First-principles data

Task: estimate the r2SCAN+rVV10 result for a shorted capacitor of polar (Pca21) Hf0.5Zr0.5O2 (001) between Ti-ended TiN(111) electrodes (8 cation planes thick, ordered alloy, rock-salt TiN strained to fit the film, abrupt single-domain model, polarization counted from cubic fluorite, polarized from bottom to top, with one O vacancy between cation planes 1 and 2 from the bottom, on a site that is threefold in the bulk, one per 79 Å², neutral cell, planes counted from the interface that the polarization points away from) (remark: not checked against measurements; the film became distorted at an interface).
Answer: density of states at the Fermi level in cation plane 7 0.060 per eV per cation and density of states at the Fermi level in cation plane 8 0.33 per eV per cation

Q: What does HSE06 hybrid DFT give for an O vacancy with 2 N in place of 2 O beside it near the interface of amorphous HfO2 on amorphous InGaZn4O7 (0.2 Å into the amorphous HfO2 from interface 1) (remark: one site in one model; the defect moves or rebonds away from this site; a lower structure may be missing; not checked against measurements)?
A: The passivation reaction energy (negative if exothermic) exchanging atoms with N2 molecules and O2 molecules (Fermi level at mid-gap of amorphous InGaZn4O7) is 5.38 eV.

Q: What does r2SCAN+rVV10 give for Rh_4 cluster on the clean W-terminated WC(0001) surface (putative global minimum, unreacted with the surface) (remark: this method missed its lab check; a larger cell may hold a lower, longer shape)?
A: The binding energy per atom against isolated adatoms (positive if bound) is 0.25 eV, the energy to detach one atom as an isolated adatom is 0.37 eV, the energy per atom relative to the bulk metal is -0.33 eV, the binding energy per atom against free atoms (positive if bound) is 6.12 eV and the energy to split into adsorbed clusters of 2 and 2 atoms is 0.79 eV.

Q: What does B2GP-PLYP-D3(BJ)//ωB97X-D3(BJ) give for gaseous TiF3⁻ (singlet, anion of: titanium trifluoride)?
A: The electronic energy of the triplet relative to the singlet is 0.05 eV.